Computed values

Cd$_{23}$Th$_6$ in Fm$\bar{3}$m, cubic by r²SCAN => distance between nearest cadmium atoms 2.86 Å, Th–Cd nearest-neighbor distance 3.36 Å
FeNaP$_2$O$_6$F$_2$ in P2$_1$/c, monoclinic by r2SCAN+U => elastic stiffness constant C$_{46}$ -2.7 GPa
IrMnLiO$_6$ in C2, monoclinic by r²SCAN => magnetic moment 0.00 μB per atom
Zn$_2$Pt$_9$Co in P4/mmm, tetragonal by r²SCAN (remark: metallic, and in good metals electrons carry most of the heat) => Pugh's ratio B/G 2.90, longitudinal sound velocity 4.37 km s⁻¹, transverse sound velocity 2.13 km s⁻¹, average acoustic velocity 2.39 km s⁻¹, Debye temperature 291 K, glass limit of κ$_{lat}$ 0.80 W/m·K
GaNdGe$_2$O$_7$ in P2$_1$/c, monoclinic by r²SCAN => electron occupation of the 4s subshell per germanium atom 0.6, DOS-weighted average of E − E$_{VBM}$ over occupied Ge 4s states -7.06 eV, electron occupation of the 4p subshell per germanium atom 1.0, DOS-weighted average of E − E$_{VBM}$ over occupied Ge 4p states -3.87 eV, electron occupation of the 2p subshell per oxygen atom 5.0, DOS-weighted average of E − E$_{VBM}$ over occupied O 2p states -2.23 eV
AlMo$_2$V$_2$ in C2/m, monoclinic by r²SCAN => V 3d PDOS at E$_F$ (states/eV/V atom) 1.28, Mo 4d PDOS at E$_F$ (states/eV/Mo atom) 0.69, Al 3p PDOS at E$_F$ (states/eV/Al atom) 0.39
trigonal RuFr₂F₆ in P3̄m1, trigonal by r²SCAN => principal component of the electric field gradient at the fluorine site 13.8 ×10²¹ V/m², electric field gradient asymmetry η at the fluorine nucleus 0.33
tetragonal IrCrTi₂ in P4/mmm, tetragonal by r²SCAN => real part of the dielectric constant at a wavelength of 633 nm 9.6, imaginary part of the relative permittivity at 633 nm 27
Ru$_2$MgY$_2$ in Immm, orthorhombic by r²SCAN => K$_0$ 89 GPa
VSrI$_4$ in C2/m, monoclinic by r2SCAN+U+rVV10 shifted to the HSE06 gap => index of refraction for 589 nm light polarized perpendicular to the bc-plane 2.02, refractive index along the c axis at 589 nm 2.06, index of refraction for b-polarized light (589 nm) 2.06
In$_{11}$Ni$_6$Nd$_5$ in Cmmm, orthorhombic by r²SCAN => elastic stiffness constant C$_{11}$ 140 GPa, elastic stiffness constant C$_{12}$ 54.0 GPa, elastic stiffness constant C$_{13}$ 58.4 GPa, elastic stiffness constant C$_{22}$ 136 GPa, elastic stiffness constant C$_{23}$ 58.9 GPa, elastic stiffness constant C$_{33}$ 146 GPa
VCsP$_2$O$_7$ in P2$_1$/c, monoclinic by r2SCAN+U shifted to the HSE06 gap => direct absorption onset at α = 1 μm⁻¹ 3.12 eV, calculated onset–gap separation (E$_{onset}$ − E$_{gap}$) 0.08 eV, direct absorption onset at α = 10 μm⁻¹ 5.06 eV, direct-transition absorption coefficient α(589 nm) 0.00 per μm, η$_{max}$ of an ideal 0.5 μm thick solar cell (direct transitions only) 2.7 %
ordered ScIn$_{0.5}$Al$_{0.5}$ in I4/mmm, tetragonal by r²SCAN => real part of the dielectric constant at a wavelength of 633 nm 2.0, imaginary part of the relative permittivity at 633 nm 17
rhombohedral Ni₁₂DyB₆ in R3̄m, rhombohedral by r²SCAN => width of the photon-energy range with hyperbolic dispersion 0.00 eV, ⟨ε$_2$^inter⟩ (800–2500 nm) 44
Ga$_3$Rh$_2$Li$_3$ in R3m, rhombohedral by r²SCAN => electron occupation of the 4d subshell per rhodium atom 8.5, occupied Rh 4d band centre relative to E$_F$ -2.50 eV, electron occupation of the 4s subshell per gallium atom 1.2, occupied Ga 4s band centre relative to E$_F$ -6.89 eV, electron occupation of the 4p subshell per gallium atom 2.3, occupied Ga 4p band centre relative to E$_F$ -3.15 eV
Rh$_6$La$_2$P in Fm$\bar{3}$m, cubic by r²SCAN => electron occupation of the 5d subshell per lanthanum atom 2.2, occupied La 5d band centre relative to E$_F$ -2.57 eV, electron occupation of the 4f subshell per lanthanum atom 0.2, occupied La 4f band centre relative to E$_F$ -1.92 eV, electron occupation of the 4d subshell per rhodium atom 8.3, occupied Rh 4d band centre relative to E$_F$ -2.24 eV